DFT results

| compound | symmetry | case | functional | energy relative to the unstrained cell [meV/atom] | mean in-plane stress, positive in tension [GPa] |
|---|---|---|---|---|---|
| tetragonal CuInGeS4 | I-4 | biaxially strained by +1.2% in the (001) plane | DFT (PBE) | 0.640 | 0.460 |
| PbSnSeTe | P4/mmm | -2% biaxial strain in the (001) plane | vdW-DF2 | 9.055 | -2.139 |